- asymmetric 61.9° grain boundary (1 -5 5)/(-7 -1 1) (Σ17) in fluorite NiSi2: DFT (PBEsol) (remark: not checked against measurements) interfacial energy of the grain boundary 0.78 J m-2
- Σ7 (21-30)[0001] symmetric tilt grain boundary in hcp Zr: DFT (PBEsol) (remark: the same calculation in r2SCAN missed its lab check; a lower structure may exist; may depend on the cell's size) specific grain boundary energy 0.462 J m-2